Simulation summary

crystal  space group  method  relative energy (anatase structure taken as zero) [meV atom⁻¹]
rutile TiO2  P42/mnm  r2SCAN  10.73